Calculated properties

amorphous SiO$_{2}$ with an areal OH density of 4.1 groups/nm², reaction OH* + CF3COOH → O2CCF3* + H2O (surface group's replacement), A = 1.45 nm² per surface cell by HSE06-D3(BJ)//r2SCAN+rVV10 (remark: not checked against measurements; one patch of a glass that a learned potential made) => energy barrier measured from the adsorbed state 1.16 eV, apparent activation energy (TS relative to the separated reactants) 0.19 eV, reverse barrier height with respect to the products in their adsorbed state 0.66 eV